DFT results

At the r²SCAN level, the (100) surface of Li2TlMnBr6 (space group P-1) (5.2 Å film) (remark: doubtful: the cells may differ in a second way, such as a distortion that only some of them made, so their differences needn't come from the stated change) shows a theoretical electronic band gap of 0.2 eV.
At the HSE06 level, the (110) facet of Ga2ZnBa8 (space group C2/m) (5.5 Å thick) shows a work function φ of 2.2 eV.
At the r²SCAN level, InAl5As6 (space group P31m) shows a mh* (harmonic average over directions) of 0.298 mₑ, a polycrystalline shear modulus in the Voigt-Reuss-Hill approximation of 40.83 GPa, a Young's modulus E in the Hill approximation of 103.2 GPa, a ΔH_mix relative to InAs (P63mc) and AlAs (P63mc) of 2.640 meV/atom, a Voigt-Reuss-Hill Poisson ratio ν_VRH of 0.263 and a Vickers hardness (empirical model) of 6.166 GPa.
According to PBEsol, Ta3O7F (space group Cmmm) has a formation energy per atom of -3.0 eV per atom.
According to PBEsol, TiHf2SiGe (space group Pmc21) has a formation energy per atom of -0.8 eV per atom.
At the HSE06 level, BiAu4Na2Rb6Sb3 (space group Cm) shows a theoretical electronic band gap of 1.2 eV.
At the r²SCAN+SOC level, Rh3MgB (space group Amm2) shows an average DOS within approximately ±0.4 eV of the Fermi level of 0.627 states/eV per atom.
At the r²SCAN level, Nb4Ta3CN6 (space group I4mm) shows an a-axis length of 3.097 angstrom and a lattice parameter c of 31.52 angstrom.
According to HSE12s, the (100) surface of BaMgAg (space group P4/nmm) (4.7 Å film) has a theoretical electronic band gap of 0.0 eV.
At the SCAN+rVV10 level, the (001) facet of Ag4Zr (space group Immm) (21.8 Å thick) shows an average DOS within approximately ±0.2 eV of the Fermi level of 0.424 states/eV per atom.
At the rVV10 level, Zr3S2Se4 (space group C2/m) (remark: doubtful) shows a CBM effective mass of 0.49 mₑ.
At the r²SCAN level, a neutral native B interstitial in chromium diboride (CrB2) (space group P63/mmc) (calculated in a cell of 48 atoms) shows an average DOS within approximately ±0.4 eV of the Fermi level of 0.306 states/eV per atom.
At the r²SCAN level, neutral Ir on the Zn site (next to 4 Au, 2 Ir and 6 Zn) in Zn5Au2Ir (space group C2/m) (calculated in a cell of 32 atoms) shows an average DOS within approximately ±0.4 eV of the Fermi level of 0.308 states/eV per atom.
According to PBEsol, a neutral Sn vacancy (site 1 of 3) in Sn3Ge5SeTe7 (space group P1) (32-atom cell) has a theoretical E_gap (HOMO-LUMO) of 0.000 eV.
According to HSE03, Pt at the Rh position (next to 6 Lu and 3 Sn) in SnRhLu (space group P31m) (site fraction 1/9) has an average DOS within approximately ±0.4 eV of the Fermi level of 0.418 states/eV per atom.
According to PET-OMat-S (machine-learned potential), Ga2Ni3Mn (space group P-3m1) has a polycrystalline shear modulus in the Voigt-Reuss-Hill approximation of 36.59 GPa, a Young's modulus E in the Hill approximation of 101.5 GPa, an elastic stiffness constant C11 of 248.8 GPa, an elastic stiffness constant C12 of 116.8 GPa, an elastic stiffness constant C13 of 86.46 GPa and an elastic stiffness constant C33 of 269.6 GPa.
At the HSE06 level, Ba3Ca3As4P2 (space group R32) shows a polycrystalline shear modulus in the Voigt-Reuss-Hill approximation of 26.29 GPa, a Young's modulus E in the Hill approximation of 65.55 GPa, a ΔH_mix relative to BaCaAs2 (P-6m2) and BaCaP2 (P-6m2) of 8.101 meV/atom, a Voigt-Reuss-Hill Poisson ratio ν_VRH of 0.247, a longitudinal acoustic velocity (polycrystalline average) of 4.403 km s⁻¹ and a transverse acoustic velocity vT in polycrystalline form of 2.553 km s⁻¹.
According to PBEsol, Cu3AuPd (space group C2/c) has a formation energy per atom of -0.1 eV per atom.
At the optPBE-vdW level, a neutral Ge vacancy in Y3PtAl3Ge2 (space group P-62m) (27-atom cell, from the pure elements) (remark: doubtful: it includes the strain energy of another functional's geometry) shows an E_f of 2.0 eV.
At the HSE06 level, the (11-20) surface of HfTiNi2Si2 (space group R3m) (7.9 Å film) shows a CBM depth below vacuum of 3.7 eV.
According to WC, the neutral O vacancy in double perovskite La2MgGeO6 (supercell size: 30 atoms, reference: pure elements) (remark: doubtful: it includes the strain energy of another functional's geometry) has an E_f of 5.2 eV.
According to r²SCAN+rVV10, Pt at the Pd position in Heusler SnPd2Ti (space group Fm-3m) (site fraction 1/16) has an average DOS within approximately ±0.4 eV of the Fermi level of 0.581 states/eV per atom.
According to PBEsol, a thin film exposing the (010) face of Cu5Pd6Ta (film thickness ca. 12 Å, Miller indices {110} referred to the underlying tetragonal lattice) has an average DOS within approximately ±0.2 eV of the Fermi level of 0.328 states/eV per atom.
According to PBE0, neutral Cd on the Sn site in ordered CdSn0.5Si0.5O3 (space group R3) (calculated in a cell of 40 atoms) has a theoretical E_gap (HOMO-LUMO) of 1.840 eV, a total magnetic moment per cell of 2 Bohr magnetons and a maximum local spin moment of 0.296 Bohr magnetons.